cobalt aluminum germanide (Co₂AlGe₂) [P3̄m1], (0001)-oriented surface, 9.4 Å film | PBEsol+DMFT | largest persistent d-electron local moment in the paramagnet: 0.097 μ_B | max. d-shell μ_inst: 1.366 μ_B | quasiparticle mass renormalization: 1.246
germanium(IV) selenide [I4̄2d], Pd replacing Ge (Pd(Ge)), 1 in 16 | PBEsol+DMFT | largest persistent d-electron local moment in the paramagnet: 0.153 μ_B | max. d-shell μ_inst: 0.836 μ_B